First-principles data

With HSE06 hybrid DFT, we obtain for a Sn_In-Vac_Zn pair in indium gallium zinc oxide [P2/m] (cation-ordered supercell, global-minimum configuration found per charge state) (remark: not checked against measurements) a change in formation energy at a hydrostatic volume change of -1.5% (charge -1, Fermi level at the valence band top) of -59 meV, a change in formation energy at a hydrostatic volume change of +1.5% (charge -1, Fermi level at the valence band top) of 34 meV, a change in formation energy at -2% biaxial strain in the (001) plane (charge -1, Fermi level at the valence band top) of 50 meV, a change in formation energy at +2% biaxial strain in the (001) plane (charge -1, Fermi level at the valence band top) of -86 meV, a change in formation energy at -1% strain under uniaxial stress along [100] (charge -1, Fermi level at the valence band top) of 9 meV and a change in formation energy at +1% strain under uniaxial stress along [100] (charge -1, Fermi level at the valence band top) of -10 meV.
With ωB97X-D3(BJ), we obtain for gaseous Rh(C5Me5)(C2H4)⁺ (doublet, cation of: (ethylene)(pentamethylcyclopentadienyl)rhodium) a zero-point energy of 7.566 eV.
With rev-vdW-DF2//r2SCAN+rVV10, we obtain for the reaction [C4H7O]* + Ru(tmm)(CO)3 → [C4H7O]Ru(tmm)(CO)2* + CO (Ru(tmm)(CO)3 = tricarbonyl(trimethylenemethane)ruthenium) at a full inhibitor layer of butanal (bound by butanal → C4H7O* + ½ H2; 3.8 per nm²), less one molecule per cell, on Ru(0001) (clean surface) (simulation cell cross-section 1.57 nm²) (remark: not checked against measurements; from a constrained structure, not a true saddle) a transition-state energy (relative to the separated reactants) of -0.33 eV.
With rev-vdW-DF2, we obtain for the formation of surface-bound cyclopentadienyl and SiH₂ from adsorbed cyclo[CH(SiH₂)CHCHCHCH] on the Ni termination of δ-Ni₂Si(100) (lattice constants b < a < c) (remark: not checked against measurements) a reaction energy (each species adsorbed separately) of 0.26 eV.
Calculations on an adsorbed layer of OH on Al-terminated RuAl(100) (cell cross-section 1.07 nm^2) with optB88-vdW//rev-vdW-DF2 (remark: not checked against measurements; the surface itself rearranges) yield a mean formation energy per adsorbate (9.3 per nm², against H2O(g) and H2(g)) of -1.52 eV, a mean formation energy per adsorbate (11.2 per nm², against H2O(g) and H2(g)) of -1.50 eV, a mean formation energy per adsorbate (13.0 per nm², against H2O(g) and H2(g)) of -1.37 eV and a mean formation energy per adsorbate (19.5 per nm², against H2O(g) and H2(g)) of -0.96 eV.
With transition-state theory on PBEsol with r2SCAN+rVV10's prefactor, we obtain for a single adatom of Mo on Cu(111) with one quarter of its top-layer sites taken by In (remark: not checked against measurements; functionals disagree on its spin; the added element's arrangement is assumed; the prefactor is assumed, and may be tenfold off) a rate per path of exchange with a surface atom (25 °C) of 0.00048 s⁻¹, a rate per path of exchange with a surface atom (100 °C) of 0.65 s⁻¹, a rate per path of exchange with a surface atom (250 °C) of 2400 s⁻¹ and a rate per path of exchange with a surface atom (400 °C) of 230000 s⁻¹.
With HSE06 ΔSCF, we obtain for a Zr atom (bonded to 1 H at 1.99 Å and 7 O at 2.07 to 2.44 Å; bonded to the added H; 3.6 Å into the orthorhombic Hf0.5Zr0.5O2 from the interface) at interstitial H (charge -1; 3.4 Å into the orthorhombic Hf0.5Zr0.5O2 from the interface) in a stack of amorphous SiO₂ with an orthorhombic Hf₀.₅Zr₀.₅O₂(100) overlayer (remark: atoms' shifts narrowly missed their lab check; one small model of the interface; the alloy is an ordered stand-in) a core-level Zr 3d binding-energy shift (relative to the same atom without the defect) of -0.64 eV.
With r2SCAN+rVV10, we obtain for HfO₂:Ba (Pca2₁, 3.12% cation-site substitution, 1.56% of O sites vacant for charge balance) (ε_biax = +2%, (111) film, one Hf₃₁BaO₆₃ SQS, monodomain, axes: 1 long, 3 along P (P = 0 in fluorite)) (remark: not checked against measurements) a piezoelectric constant e33 of -1.45 C/m², a piezoelectric constant e31 of -2.53 C/m², a piezoelectric constant e32 of -1.79 C/m², a piezoelectric constant e15 of -0.49 C/m² and a piezoelectric constant e24 of 0.48 C/m².
Calculations on butanal adsorbed on native copper oxide modeled as Cu₂O(100) with 5.6 bridging OH nm⁻² (simulation cell cross-section 1.43 nm²) with r2SCAN+rVV10 (remark: not checked against measurements) yield a molecular adsorption energy (negative if bound) of -0.75 eV.
With r2SCAN+rVV10, we obtain for the ligand transfer F* + Al(CH3)3 → CH3* + AlF(CH3)2, which hands CH3 to a top Sn atom (originally bonded to 6 F) on SnF₄(001) slab (1.65 nm^2 surface supercell) (remark: its electronic state is in doubt) a zero-point correction to the activation barrier (from the adsorbed state) of 0.03 eV and a zero-point correction to the adsorption energy before reaction of 0.04 eV.
With optB88-vdW//rev-vdW-DF2, we obtain for C* on Mo(110) with 6.2 pre-adsorbed O* per nm² (cell cross-section 1.12 nm^2) (remark: the same calculation in rev-vdW-DF2 missed its lab check on clean surfaces; the layer rearranges into a higher form than its reference, and a lower one may exist) a formation energy (against CH4(g) and H2(g)) of 1.01 eV and a change in adsorption energy from the clean surface (positive if weaker) of 0.09 eV.
Calculations on an O atom (bonded to 1 H at 0.97 Å, 1 Zn at 2.14 Å and 2 In at 2.24 to 2.34 Å; bonded to the added H; 2.3 Å into the amorphous InGaZnO4 from the interface) at a Ga vacancy with added H (charge +1; spin moment 1 μB; 2.8 Å into the amorphous InGaZnO4 from the interface) in a stack of SiO₂ on InGaZnO₄ (both amorphous) with HSE06 ΔSCF (remark: atoms' shifts narrowly missed their lab check; one small model of the interface; the mean of any spin-split line; includes a wider rearrangement of the stack) yield a core-level O 1s binding-energy shift (relative to the mean line inside the amorphous InGaZnO4 without the defect) of 1.24 eV.